DFT results

Calculations on hexagonal CrGe3Y (P63/mmc, hexagonal) (spins alternating (0001) planes) with WC yield a mean density of states in a window of roughly ±0.2 eV centred on E_F of 0.651 states/eV per atom and a largest atomic spin magnetic moment of 1.203 μB.
Calculations on tetragonal FeMnNi6 (P4/mmm, tetragonal) with DFT-LDA yield a mean density of states in a window of roughly ±0.2 eV centred on E_F of 0.866 states/eV per atom, a spin polarization around the Fermi energy of -15.58 % and a largest atomic spin magnetic moment of 2.826 μB.